Computed values

## InB<sub>2</sub>PAs<sub>2</sub> [P3m1, trigonal], silicon on the boron site (next to 4 As), substituted fraction x = 1/8
r²SCAN results
density of states within about 0.4 eV of the Fermi level: 0.185 states/eV per atom

## Ta5NbN6 [Pm], neutral N vacancy (site 6 of 6), 24-atom cell
r2SCAN+rVV10 results
density of states within about 0.4 eV of the Fermi level: 0.212 states/eV per atom